Within HSE06 at r2SCAN's lattice, C on O's site next to Ta on Hf's site in monoclinic HfO2 (space group P21/c) (charge -1, at a 4-fold site of O, C1 symmetry, local vibrational mode: the only one, mainly a stretch of Ta-C) (remark: its lab check passed, but had no case like this) is found to have a harmonic wavenumber of 924 cm-1.
The band of the twist of GeH2 bonded to two Si (mixed with the wag of GeH2 bonded to two Si; one mode per cell) at the reacting site before the step H* + H* → H2(g) (with both atoms from the first of two neighbouring top atoms that aren't dimerised (SiH-H and GeH-H); each site atom also has an outer H) on Si(001)-2x1 with a chemisorbed H layer (2.4 nm² supercell) was studied in rev-vdW-DF2, where its harmonic wavenumber equals 549 cm-1.